NdAuAl (P-62m) by PET-OMat-S (machine-learned potential) -> elastic constant C44 46.25 GPa, Poisson's ratio (Hill average) 0.336, longitudinal speed of sound in a polycrystal 3.660 km/s, transverse speed of sound in a polycrystal 1.820 km/s, elastic Debye temperature 214.9 K
NaRb2Ag3BiSb (R3m) by PET-OMat-S (machine-learned potential) -> elastic constant C44 2.18 GPa, Poisson's ratio (Hill average) 0.356, longitudinal speed of sound in a polycrystal 1.523 km/s, transverse speed of sound in a polycrystal 0.720 km/s, elastic Debye temperature 72.82 K